| Compound | Space group | Functional | Result |
|---|---|---|---|
| olivine-type Cd2GeO4 (201) | Pnma, #62 | r2SCAN+rVV10 | surface energy 1.2 J/m² |
| CuGeO3 | P21/c | PBEsol+DMFT at 600 K, paramagnetic | maximum root-mean-square z component of the instantaneous local moment in DMFT 0.95 μB; largest long-time local moment (z component, paramagnetic DMFT) 0.90 μB |
| Fe4Ti2O9 | P1 | r2SCAN+U | K_0 191 GPa |
| Mg3(BO3)F3 | P63/m | HSE06 | theoretical minimum direct energy gap 7.66 eV |
| CuBa2TeO6 | I4/mmm, #139 | r2SCANh | theoretical energy band gap 2.4 eV |
| Cu2B2Se3S | C2, #5 | r2SCAN | average volume per atom 16 Å³/atom |
| TiCrLaCaO6 (11-3) | Pc, #7 | r2SCAN+U | surface energy 1.4 J/m² |
| FeSbO4 | I41md, #109 | r2SCAN, Reuss's bound at 300 K | Reuss bulk modulus K_R at 300 K (r2SCAN) 194.7 GPa |
| BeOsW | Ima2, #46 | r2SCAN, at 300 K with vibrations | equilibrium volume at 300 K (r2SCAN + phonons) 12.37 Å³/atom |
| Sr4Ba3O7 | R-3m, #166 | the RPA on formation and cohesion (on r2SCAN's orbitals) | RPA-calculated E_form -2.91 eV/atom; E_coh (RPA) 4.96 eV/atom |
| Fe6CoAl | P4/mmm | r2SCAN | r2SCAN saturation magnetization μ_0M_s 2.14 T; μ0H_a (r2SCAN, self-consistent) 0.2 T; self-consistent r2SCAN energy-product limit 254 kJ/m³; magnetic hardness parameter κ (self-consistent r2SCAN) 0.19 |
| Nb2Ti2SrO6 | P4/mmm, #123 | r2SCAN | G 104 GPa; E 264 GPa |